Simulation summary

La2InTe4Cl (space group Pbam) / r2SCAN+rVV10 / formation enthalpy: -1.6 eV per atom
Ac2ThGeSe3 (space group Cc) / r2SCAN+rVV10 / formation enthalpy: -1.9 eV per atom
CaPt (space group Cmcm) / r2SCAN meta-GGA / formation enthalpy: -0.9 eV per atom
Li3Sc3As4 (space group R-3m) / r2SCAN meta-GGA / formation enthalpy: -1.3 eV per atom
YCu4Sn (space group F-43m) / r2SCAN meta-GGA / formation enthalpy: -0.2 eV per atom
Cs3K3Gd2Cl12 (space group P1) / r2SCAN+rVV10 / formation enthalpy: -2.5 eV per atom
HfZr4Sb4 (space group P-31m) / r2SCAN meta-GGA / formation enthalpy: -0.7 eV per atom
CsCl-type CaHg (space group Pm-3m) / DFT (PBE) / formation enthalpy: -0.6 eV per atom; vs expt.: formation enthalpy = -114 kJ/mol (298 K, Knudsen effusion mass spectrometry)
germanium monotelluride (space group P6_3/mmc) / r2SCAN+D4 / formation enthalpy: 0.1 eV per atom; vs expt.: GeTe (R3m): formation enthalpy = -32.64 kJ/mol (298 K)
InTaN2 (space group I-42d) / r2SCAN meta-GGA / formation enthalpy: -0.6 eV per atom
Ra2VSi2O7Br (space group P4bm) / r2SCAN+U / formation enthalpy: -3.0 eV per atom
lithium carbonate (space group Cmc2_1) / r2SCAN0 / formation enthalpy: -2.0 eV per atom; vs expt.: Li2CO3 (C2/c): formation enthalpy = -1215.9 kJ/mol, or -2.1003 eV/atom (298 K)